Calculated properties

Within PET-OMat-S (machine-learned potential), CoNi<sub>8</sub> (I4/mmm, tetragonal) (remark: without LO-TO splitting) is found to have a top optical phonon of 269 cm⁻¹.

ordered Hf<sub>0.5</sub>Zr<sub>0.5</sub>SSe (Cm, monoclinic) (+1% uniaxial deformation along [010]) was studied in r2SCAN+D3(BJ) (remark: without LO-TO splitting), where its top optical phonon equals 307 cm⁻¹.